Calculated properties

a bilayer of WSSe (S-W-Se from the bottom) on WSSe (Se-W-S from the bottom) midway between AbA BcB and AbA CaC stacking, under a vertical pressure of 2 GPa, sites lettered from the bottom, anions in capitals by r2SCAN+rVV10 (remark: not checked against measurements) → generalised stacking-fault enthalpy measured from the AbA BcB registry 26.49 meV per unit cell, vertical separation between the closest atomic planes of neighboring layers 2.987 angstrom
clean Al(100) surface after addition of 18.9 Cl/nm², recoil ejection of AlCl2 from the surface, AlCl2 launched as a whole along the outward normal, its Al having 2 bonds to surface Cl and lying 1.30 Å below the outermost atom, 1.27 nm² surface cell, T = 0 K by r2SCAN molecular dynamics (remark: not checked against measurements; may be off, as the trajectory didn't conserve energy well) → estimated outward kinetic energy E_k retained by AlCl3 after ejection by a recoil of 2.353 eV 0.06 eV
shorted capacitor of tetragonal (P4mm) PbZr0.5Ti0.5O3 (001) between Ru(0001) electrodes, 11 cation planes thick, ending in (Zr,Ti)O2, ordered alloy, hcp Ru strained to fit the film, abrupt single-domain model, planes counted from the interface that the polarization points away from by r2SCAN+rVV10 (remark: not checked against measurements) → DOS at the Fermi level in cation layer 7 0.00021 per eV per cation, DOS at the Fermi level in cation layer 8 0.00032 per eV per cation, DOS at the Fermi level in cation layer 9 0.0058 per eV per cation, DOS at the Fermi level in cation layer 10 0.014 per eV per cation, DOS at the Fermi level in cation layer 11 0.21 per eV per cation
bare β-Ga2O3(010), surface O atom (bonded to 2 Ga, and to Al of the adsorbate; 0.2 Å below the adsorbate-free surface's top heavy atom; one of 2 alike) beside reacted AlMe2(OiPr) (split into C4H10AlO (on Ga and O) and CH3 (on Ga)), coverage 0.73 per nm² by r2SCAN+rVV10 (remark: the surface is metastable, as it has a lower form; other products may be lower) → shortest O–Ga bond length 1.84 angstrom, max. O-Ga bond distance 1.89 angstrom, bond length between surface O and adsorbate Al 1.82 angstrom